Computed values

amorphous SiO2 of ordinary density, built by bond switching, reaction Si-O + H2 → Si-H + H-O of one molecule with one Si-O bond, at one 1.6 Å bond picked as typical, with the attacked Si bonded to 4 O, and the leaving O to 2 Si at an angle of 147° to the bond, with the molecule beside it, before it reacts
functional: r2SCAN+rVV10
remark: the glass is a bond-switching model
attacked-Si Bader charge: 3.27 e
q<sub>Bader</sub>(leaving O): -1.63 e
Bader charge of the molecule's attacking hydrogen: 0.00 e
atoms-in-molecules (AIM) net charge of the transferred hydrogen: 0.00 e

Hf<sub>2</sub>Si<sub>2</sub>O<sub>5</sub>N<sub>2</sub> with an amorphous structure, reaction Si-N + HBr → Si-Br + H-N of one molecule with one Si-N bond, at one 1.69 Å bond picked for a low transition state, with the attacked Si bonded to 3 O and 1 N, and the leaving N to 1 Si and 3 Hf at angles of 95°, 97° and 138° to the bond, before the molecule comes
functional: r2SCAN+rVV10
remark: a learned potential made the glass
attacked-Si Bader charge: 3.18 e
q<sub>Bader</sub>(leaving N): -1.96 e

Si<sub>4</sub>O<sub>5</sub>N<sub>2</sub> with an amorphous structure, reaction Si-N + HCl → Si-Cl + H-N of one molecule with one Si-N bond, at one 1.84 Å bond picked for a low product, with the attacked Si bonded to 3 O and 1 N, and the leaving N to 3 Si at angles of 110° and 142° to the bond, with the molecule beside it, before it reacts
functional: r2SCAN+rVV10
remark: a learned potential made the glass
attacked-Si Bader charge: 3.17 e
q<sub>Bader</sub>(leaving N): -2.24 e
net Bader charge on the reacting molecule's Cl: -0.35 e
atoms-in-molecules (AIM) net charge of the transferred hydrogen: 0.34 e

amorphous SiOₓ with x = 1.75 (modelled as Si40O70), reaction Si-O + HBr → Si-Br + H-O of one molecule with one Si-O bond, at one 1.65 Å bond picked for a low transition state, with the attacked Si bonded to 3 O and 1 Si, and the leaving O to 2 Si at an angle of 135° to the bond, with the molecule beside it, before it reacts
functional: r2SCAN+rVV10
remark: the glass is a bond-switching model
attacked-Si Bader charge: 2.46 e
q<sub>Bader</sub>(leaving O): -1.64 e
net Bader charge on the reacting molecule's Br: -0.23 e
atoms-in-molecules (AIM) net charge of the transferred hydrogen: 0.24 e

hybrid organosilica glass (SiCOH) with CH<sub>2</sub> substituted for one in four bridging oxygens (simulation cell Si<sub>32</sub>C<sub>16</sub>O<sub>48</sub>H<sub>32</sub>), reaction Si-O + H2S → Si-SH + H-O of one molecule with one Si-O bond, at one 1.62 Å bond picked as typical, with the attacked Si bonded to 4 O, and the leaving O to 2 Si at an angle of 136° to the bond, before the molecule comes
functional: r2SCAN+rVV10
remark: the glass is a bond-switching model
attacked-Si Bader charge: 3.26 e
q<sub>Bader</sub>(leaving O): -1.64 e